DFT results

* low-density amorphous InGaZnO4 (5.24 g/cm³), Ga atom (neighbours O at 1.84, 1.86 and 1.96 Å; H at 1.58 Å; nearest metal In at 2.80 Å; 1.58 Å from the defect) at an O vacancy holding two H (charge 0; as two H on metals; the missing O was bonded to 2 In and 1 Ga; nearest metals Ga at 1.8 Å, In at 2.3 Å, In at 2.4 Å, Ga at 3.2 Å and Ga at 3.4 Å): HSE06 on r2SCAN geometries (remark: such values missed their lab check; a learned potential made the glass) ⁷¹Ga NMR quadrupolar coupling parameter C_Q 25.4 MHz, electric field gradient asymmetry parameter 0.11
* amorphous In-Ga-Zn oxide (In:Ga:Zn = 1:3:2), Ga atom (bonded to 5 O; 3.40 Å from the defect) at an O vacancy (charge +2; the missing O was bonded to 2 In and 1 Zn; nearest metals In at 2.2 Å, In at 2.5 Å, Zn at 2.7 Å, Ga at 3.4 Å and Ga at 3.5 Å): HSE06 on r2SCAN geometries (remark: such values missed their lab check; a learned potential made the glass; includes a lasting rearrangement of the glass) ⁷¹Ga NMR quadrupolar coupling parameter C_Q -20.7 MHz